Calculated properties

Crystal	System	Theory	Remark	Electronic adsorption energy ΔE_ads, exothermic negative [eV]
disilazane adsorbed on α-cristobalite SiO2(101) with 4.9 single silanols per nm²	coverage 0.61 per nm², intact	ωB97M-V//r²SCAN+rVV10	the same calculation in r2SCAN+rVV10 missed its lab check	-0.61